Computed values

Ag<sub>2</sub>CdSnTe<sub>4</sub> [I-42m] (-1% uniaxial strain parallel to [001]) was studied in r2SCAN meta-GGA, where its lattice constant a equals 6.480 Å, its lattice constant c equals 12.90 Å, its density equals 5.868 g/cm³, its mean distance to the nearest neighbour equals 2.788 Å, its shortest distance from Ag to its first shell of neighbours equals 2.773 Å and its longest distance from Ag to its first shell of neighbours equals 2.773 Å.